Calculated properties

When the gas-phase reaction CoCp(CO) + Si(NH2)4 → CoH(NHSi(NH2)3)Cp(CO) (second reactant: a molecular model of an amino group; surface modeled: silicon nitride) is calculated with transition-state theory with Eckart tunneling on PBE0-D3(BJ)//ωB97X-D3(BJ) (remark: not checked against measurements; needs a change of spin, so may be far slower), the log10 of the high-pressure-limit rate constant (cm³ molecule⁻¹ s⁻¹) for the singlet pathway at 100 °C is -29.4, the log10 of the high-pressure-limit rate constant (cm³ molecule⁻¹ s⁻¹) for the singlet pathway at 200 °C is -26.6, the log10 of the high-pressure-limit rate constant (cm³ molecule⁻¹ s⁻¹) for the singlet pathway at 300 °C is -24.7 and the log10 of the high-pressure-limit rate constant (cm³ molecule⁻¹ s⁻¹) for the singlet pathway at 400 °C is -23.4. We ran r2SCAN+rVV10 on wurtzite AlN with Ca on 16.7% of the cation sites and Zr on 16.7% of the cation sites ((0001) film at -1% biaxial strain, one quasi-random Al32Ca8Zr8N48 cell) (remark: not checked against measurements) and found that its static dielectric constant perpendicular to c at fixed strain is 10.17 and its ε$_{33}$^S (static) is 12.88. When the gas-phase dissociation Ru(cod)(CO)2 → Ru(cod)(CO) + CO (cod: 1,5-cyclooctadiene) is calculated with PBE0-D3(BJ)//ωB97X-D3(BJ) (remark: not checked against measurements), the bond strength (BDE, 0 K) is 1.87 eV. We ran HSE06+D3(BJ) on a Se vacancy near the interface of h-BN on monolayer WSe2 (1.6 Å into the monolayer WSe2 from interface 2, at a site bonded to 3 W) (remark: one site in one model) and found that its total spin moment in charge state -2 is 0.00 μB and its d(W–W), shortest across the vacancy in the -2 charge state is 3.19 angstrom. When the gas-phase reaction WCl5 + Si(OH)2(OSiH3)2 → W(OSi(OH)(OSiH3)2)Cl4 + HCl (second reactant: a molecular model of a geminal silanol; surface modeled: silica) is calculated with transition-state theory with Eckart tunneling on ωB97M-V//ωB97X-D3(BJ) (remark: not checked against measurements; overstated, as the saddle lies below the reactants; strong spin-orbit coupling is left out), the log10 of the high-pressure-limit rate constant (cm³ molecule⁻¹ s⁻¹) at 100 °C is -14.4, the log10 of the high-pressure-limit rate constant (cm³ molecule⁻¹ s⁻¹) at 200 °C is -14.8, the log10 of the high-pressure-limit rate constant (cm³ molecule⁻¹ s⁻¹) at 300 °C is -15.1 and the log10 of the high-pressure-limit rate constant (cm³ molecule⁻¹ s⁻¹) at 400 °C is -15.3. We ran RPBE on rescaled rev-vdW-DF2 geometries on O in place of one N atom in the top plane of the N-terminated ε-TaN(10-11) surface (remark: the same calculation in rev-vdW-DF2 missed its lab check on pure metals) and found that its substitution energy (O taken from gaseous H2O minus H2, N returned to gaseous NH3 minus 3/2 H2) is -0.79 eV and its E$_{seg}$ (vs. equivalent site 4.8 Å deep, negative when this site is preferred) is -1.36 eV. We ran rev-vdW-DF2 on the surface reaction Al(CH$_3$CH(CH$_2$)CH$_3$)F(ads) → Al(CH$_3$CH(CH$_2$)CH$_3$)(ads) + F(ads) on NiAl(110) with Al/Ni termination and found that its d$_{TS}$(Al-F), breaking bond is 2.75 angstrom, its ν‡ (magnitude of the imaginary frequency, fixed slab) is 74 cm⁻¹, its total net Bader charge of the adsorbed species in the TS geometry is 0.02 e and its ΔZPE‡ (forward) is -0.02 eV. When the Cl-loss channel forming VO$_2$⁻ in DEA to gaseous VO$_2$Cl is calculated with PBE0-D3(BJ)//ωB97X-D3(BJ) (remark: not checked against measurements), the 0 K thermochemical limit for the reaction is 2.18 eV. We ran detailed balance with unit sticking on rev-vdW-DF2 on MoBr$_4$ adsorbed on the Si-terminated Mo$_3$Si(110) surface (remark: this method missed its lab check on binding energies) and found that its lg(k$_{des}$/s⁻¹) at T = 200 °C is -18.9, its lg(k$_{des}$/s⁻¹) at T = 300 °C is -12.4 and its lg(k$_{des}$/s⁻¹) at T = 400 °C is -7.9. When monoclinic ZrO$_2$, space group P21/c, with Ti substituted on 12.5% of the cation sublattice (stress-free, one quasi-random Zr28Ti4O64 cell) is calculated with r2SCAN+rVV10, the mass density is 5.698 g/cm³ and the effective infrared-active mode frequency is 335 cm⁻¹. We ran rev-vdW-DF2 on the dissociation of adsorbed PtI into Pt and I adatoms on Si-terminated PtSi(011) (lattice constants b < a < c) and found that its d$_{TS}$(Pt-I), breaking bond is 3.50 angstrom, its ν‡ (magnitude of the imaginary frequency, fixed slab) is 32 cm⁻¹, its total net Bader charge of the adsorbed species in the TS geometry is -1.15 e and its ΔZPE‡ (forward) is -0.01 eV. We ran harmonic transition-state theory on RPBE//rev-vdW-DF2 on Si$_2$H$_6$* → 2 SiH$_3$* on Si-terminated NiSi$_2$(111) (remark: a lower path, on which other bonds change too, may exist) and found that its base-10 logarithm of the per-site reverse rate constant in s⁻¹ at 300 °C and unit coverages is -4.9 and its log10 of the reaction probability per incident gas molecule at 300 °C is -14.5. We ran transition-state theory on r2SCAN+rVV10 on MoCl5 adsorbed on bare noncrystalline HfO$_2$ (1.19 nm² cell) (remark: one patch of a glass that a learned potential made) and found that its activation energy for molecular desorption from the Arrhenius equation at 250 °C is 3.24 eV, its log10 of the prefactor of molecular desorption in s⁻¹ at 250 °C is 18.5, its log10 of the rate constant for non-dissociative desorption in s⁻¹ at 150 °C is -20.1, its log10 of the rate constant for non-dissociative desorption in s⁻¹ at 250 °C is -12.7, its log10 of the rate constant for non-dissociative desorption in s⁻¹ at 350 °C is -7.7 and its log10 of the rate constant for non-dissociative desorption in s⁻¹ at 450 °C is -4.1. We ran r2SCAN on an In atom (bonded to 4 O; to 5 O without the defect; 2.68 Å from the defect) at an O vacancy (charge 0; the missing O was bonded to 4 In; nearest metals In at 2.1 Å, In at 2.2 Å, In at 2.6 Å, In at 2.7 Å and Zn at 3.3 Å) in amorphous In-Zn oxide (In:Zn = 5:1) (remark: such values missed their lab check, which had only other elements; a learned potential made the glass; the structure isn't a minimum in HSE06) and found that its ¹¹⁵In quadrupole coupling C_Q (eQV_zz/h) is 307 MHz and its electric-field-gradient (EFG) asymmetry η is 0.24. We ran TASK on r2SCAN+rVV10 geometries on a short-circuited metal-insulator-metal stack (metal: W(110), insulator: wurtzite Al$_{0.75}$Sc$_{0.25}$N(0001)) (8 cation planes thick, ordered alloy with zigzag chains of the rarer cation, bcc W strained to fit the film, abrupt single-domain model) (remark: the same calculation in HSE06 missed its lab check; the electrode is strained by up to 6.7%) and found that its electron Schottky barrier height with polarization pointing away from the interface is 1.72 eV, its Schottky barrier for electrons Φ$_{Bn}$ (P toward the contact) is 2.68 eV, its hole Schottky barrier height with polarization pointing away from the interface is 3.15 eV and its hole Schottky barrier height with polarization pointing toward the interface is 2.20 eV. We ran ωB97M-V//r2SCAN+rVV10 on (1,3-cyclohexadiene)(p-cymene)ruthenium adsorbed on a full inhibitor layer of (dimethylamino)trimethylsilane (bound by SiMe3(NMe2) + H* → SiC3H9* + C2H7N; 0.7 per nm²) on amorphous SiO$_2$ with a methylated surface, used as a model of SiOCH, having 2.8 Si-CH$_3$ and 1.4 OH per square nanometer (1.45 nm² cell) (remark: not checked against measurements; one patch of a glass that a learned potential made; the slab may have a lower form) and found that its adsorption energy for molecular (undissociated) adsorption, negative if favourable is -0.95 eV. We ran r2SCAN+rVV10 on the reaction O-H* + Ta(NtBu)(NEt2)3 → O-Ta(NtBu)(NEt2)2* + HNEt2 (first ligand exchange) on amorphous InGaZnO$_4$ with 6.9 OH/nm² (1.16 nm² cell) (remark: this method missed its lab check on barriers; crowded by its periodic images; includes a rearrangement after desorption; one patch of a glass that a learned potential made) and found that its overall activation energy, largest rise from any state to a later one, with desorption included is 0.17 eV. We ran RPBE//rev-vdW-DF2 on CCHCCHCHO on Ru(0001) (remark: the same calculation in rev-vdW-DF2 missed its lab check) and found that its reaction energy to form it from the gases CH$_4$, H$_2$O and H$_2$ is 6.73 eV. When the reaction Si(nPr)Cl3 → Si(nPr)Cl2* + Cl* (Si(nPr)Cl3 = trichloro(propyl)silane) on bare TiN(100) slab (1.16 nm² cell, gas at 10 Pa) is calculated with transition-state theory on rev-vdW-DF2//r2SCAN+rVV10 (remark: this method missed its lab check on sticking probabilities; the product can fall back, so it assumes a further step that takes 1 s), the log10 of the net turnover frequency in s⁻¹ at 150 °C, neglecting competing reactions is 2.2, the log10 of the net turnover frequency in s⁻¹ at 250 °C, neglecting competing reactions is 1.7, the log10 of the net turnover frequency in s⁻¹ at 350 °C, neglecting competing reactions is -0.5 and the log10 of the net turnover frequency in s⁻¹ at 450 °C, neglecting competing reactions is -2.4. When the removal of one surface atom as SiH4(g) on H-passivated Si(110) slab, one H per top Si atom, with 1.6 H per square nanometre adsorbed on it (1.25 nm² cell) is calculated with HSE06//r2SCAN+rVV10 (remark: not checked against measurements; a rebuilt layer, which a real surface needn't reach; an upper bound), the removal energy of the most easily removed site found, with surface species providing any ligands is 2.35 eV. We ran r2SCAN ΔSCF on r2SCAN+rVV10 geometries on an F atom (in C4F5; bonded to C; F-C 1.37 Å; one of 3 alike) of reacted hexafluorobutadiene (split into C4F5 (on N) and F (on Si)) on amorphous Si$_3$N$_4$ surface with 4.3 NH$_2$ and 4.3 NH groups per nm² (coverage 0.86 per nm²) (remark: not checked against measurements; one small patch, and a learned potential made the glass; the surface is metastable, as it has a lower form; other products may be lower; less sure, as electrons probably drifted into a level that the hole pulls down) and found that its F 1s core-level shift relative to F bonded to C in gas-phase C$_4$F$_6$ (heavy-atom neighbor at 1.35 Å) is -2.74 eV and its final-state (screening) part of the F 1s shift (relative to F bonded to C in gaseous C4F6, 1.35 Å from its heavy neighbour) is -1.34 eV. When an O atom (in C2H3O2, which has no bond to the surface; bonded to C; accepting 2 H bonds from N; one of 2 alike) of reacted acetic acid (split into C2H3O2 (with no bond to the surface) and H (on N)) on AlN(0001) with 0.75 ML NH$_2$ and 0.25 ML NH$_3$ together capping every top Al atom (coverage 1.00 per nm²) is calculated with r2SCAN ΔSCF on r2SCAN+rVV10 geometries (remark: its lab check passed, but had no case like this; the slab has an unscreened polarization field; the slab's own field lowers the top's lines by roughly 0.55 eV against the substrate's; other products may be lower), the BE(O 1s) relative to E$_{vac}$ of the surface prior to adsorption (single-line experimental calibration) is 534.55 eV. When an In atom (with a share of the trapped electrons; neighbours O at 2.07, 2.16, 2.19 and 2.23 Å; nearest metal In at 2.94 Å; 2.0 Å from the defect) at an O vacancy (charge 0; the missing O was bonded to 3 In; nearest metals In at 1.6 Å, In at 2.0 Å, In at 2.2 Å, Ga at 3.0 Å and Zn at 3.2 Å) in amorphous In-Ga-Zn oxide (In:Ga:Zn = 4:2:3) is calculated with r2SCAN ΔSCF (remark: not checked against measurements; a learned potential made the glass), the In 3d core-level shift (CLS) from the mean In binding energy in the pristine film is -0.16 eV. We ran HSE06 on r2SCAN geometries on N-doped Ge (Fd-3m, 6.8×10²⁰ cm⁻³, 1.56 at.% substitutional N) (periodic array of neutral dopants, at the undoped r2SCAN lattice, no spin-orbit coupling, conduction band edge taken at L) (remark: not checked against measurements) and found that its energy of the Γ valley above the CBM (undoped) is -0.043 eV and its position of the conduction band's Δ minimum (k = 0.81 ΓX) with respect to E$_c$ before doping is 0.323 eV.